Computed values

NH2/NH-terminated β-Si3N4(0001) with 6.0 NH2 nm⁻² and 6.0 NH nm⁻², Hf atom (in Cl2H2HfN; bonded to N and 2 Cl, and to 4 N of the surface) of the adsorbed product of the step N-HfCl3* + NH3 → N-HfCl2(NH2)* + HCl (earlier: HfCl4 binds at N-H and loses Cl as HCl), surface concentration Γ = 0.67 nm⁻² by PBEsol ΔSCF on r2SCAN+rVV10 geometries (remark: not checked against measurements; the product may have lower forms; less sure for a transition metal in a compound) -> ΔBE(Hf 4f7/2) vs. gas-phase HfCl4 (reference Hf bonded to 4 Cl) -4.35 eV
gaseous GaClBr2⁺, doublet, cation of: dibromochlorogallium by ωB97X-D3(BJ) -> zero-point energy 0.085 eV
alpha-quartz SiO2, pair made of a substitutional C impurity at the Si site and an O self-interstitial (C_{Si}–O_{i}), charge +1, spin 1/2, about C1 symmetry, nucleus: Si with 4 O at 1.61 to 1.62 Å, 2.97 Å from the atom with the most spin by HSE06 (remark: the isotropic part lacks core polarization) -> isotropic hyperfine interaction with the ²⁹Si nucleus 0.33 MHz, axial component b of the ²⁹Si hyperfine tensor (A∥ = a + 2b) -0.49 MHz
amorphous Al2O3 with 7.2 OH per nm², reaction Ru(tmm)(CO)3 → Ru(tmm)(CO)2* + CO (Ru(tmm)(CO)3 = tricarbonyl(trimethylenemethane)ruthenium) at a full inhibitor layer of (dimethylamino)trimethylsilane (bound by SiMe3(NMe2) + H* → SiC3H9* + C2H7N; 2.7 per nm²), 1.11 nm² cell, gas at 10 Pa by transition-state theory on HSE06-D3(BJ)//r2SCAN+rVV10 (remark: not checked against measurements; a higher saddle may lie on the way; from a constrained structure, not a true saddle; one patch of a glass that a learned potential made; the slab has a lower form; with estimated vibrations) -> log₁₀ of the net reaction rate per surface site (s⁻¹) at 150 °C, side reactions ignored -32.2, log₁₀ of the net reaction rate per surface site (s⁻¹) at 250 °C, side reactions ignored -26.1, log₁₀ of the net reaction rate per surface site (s⁻¹) at 350 °C, side reactions ignored -22.0
NiAl (space group Pm-3m), free-standing 0.72 nm thick (100) film, 5 atomic layers, both faces Al-terminated, with 6.1 F atoms/nm² adsorbed in an ordered layer on the top face by r²SCAN (remark: not checked against measurements) -> fluorine adsorption energy ΔE_ads per adatom (referenced to ½ F2, negative if favorable, without zero-point correction) -4.97 eV
amorphous Al2SiO5, one H2O molecule by r2SCAN on r2SCAN+rVV10 geometries (remark: not checked against measurements; a learned potential made the glass; for the intact gas, which may also react with the glass) -> ΔE_sol (free gas → lowest-energy site, negative if exothermic, median over 5 cells) -1.00 eV
In-Ga-Zn oxide (amorphous, 1:3:2 metal atomic ratio), Ga atom (with a share of the trapped electrons; neighbours O at 1.84, 1.85 and 1.87 Å; nearest metal In at 2.70 Å; 1.59 Å from the defect) at an O vacancy (charge 0; the missing O was bonded to 2 In and 1 Ga; nearest metals Ga at 1.6 Å, In at 1.7 Å, In at 2.2 Å, Zn at 2.7 Å and Ga at 2.7 Å) by r²SCAN (remark: a learned potential made the glass) -> Δns in the atomic sphere relative to the same atom without the defect 0.08
GaH⁺ + NH2⁻ channel in the electron-impact ion-pair dissociation of gas-phase GaH(NH2) by CCSD(T)//ωB97X-D3(BJ) (remark: not checked against measurements) -> 0 K thermochemical threshold energy 9.94 eV